First-principles data

Crystal, Space group, Functional, Bulk modulus B_0 [GPa]
tetragonal intermetallic Ba2Li, I4/mcm, HSE06, 9
trigonal Zr2SnS5Se, P3m1, rVV10, 38
cubic LiCaIrH6 (lithium calcium iridium hydride), F-43m, MACE-MPA-0 (machine-learned potential), 46
tetragonal LaScSi (lanthanum scandium silicide), I4/mmm, PET-OMAD-S (machine-learned potential), 69
orthorhombic CoNiB2 (cobalt nickel boride), Amm2, HSE06, 309
NbNiRhAl3, I4/mmm, PBEsol, 175
hexagonal V4GaC2P, P-6m2, PET-OMAD-S (machine-learned potential), 190
hexagonal Hf2Ti3NbN6 (hafnium titanium niobium nitride), P-6m2, PET-OMAD-S (machine-learned potential), 257
trigonal CsKZrF6 (cesium potassium zirconium fluoride), P312, PBEsol, 16
Ga4P2AsSb, I-42m, PBEsol, 70
monoclinic ordered In0.2Ga0.6Al0.2As0.4Sb0.6, Cm, MACE-MPA-0+D3(BJ) (machine-learned potential), 56
tetragonal intermetallic AlLaSn, I4/mmm, SevenNet-0 (machine-learned potential), 64
trigonal GaAlAsBi, P3m1, r2SCAN, 56
trigonal intermetallic Ta3W2Ti, P3m1, PBEsol, 226
Y4Si3Ge5, C2, HSE06, 80
cubic strontium gallate, Fd-3m, MACE-MPA-0 (machine-learned potential), 122